Simulation summary

When S$_\text{i}$ migration in tantalum disilicide (P6$_2$22) (highest transition state on the 3D diffusion pathway, S neighbors Si ×4 and Ta ×2, host Si moved off-lattice, with S dislodging one Si and taking its place in the equilibrium geometry) is calculated with r2SCAN, the minimum S-Si distance is 2.03 Å, the minimum S-Ta distance is 2.33 Å and the off-centre distance of sulfur from the closest ideal silicon site (vacated) is 1.33 Å.
We ran r2SCAN on the point defect S$_\text{i}$ in tungsten silicide (I4/mmm) (ground-state configuration, S adjacent to 6 Si and 2 W) and found that its minimum S-Si distance is 2.11 Å, its minimum S-W distance is 2.19 Å and its d(S–nearest ideal Si site) is 1.67 Å.
When the point defect S$_\text{i}$ in trimolybdenum silicide (Pm$\bar{3}$n) (additional low-energy S_i geometry, neighbours Si ×1 and Mo ×4, nearest pristine-lattice Si site at 1.33 Å) is calculated with r2SCAN, the minimum S-Si distance is 2.01 Å and the minimum S-Mo distance is 2.16 Å.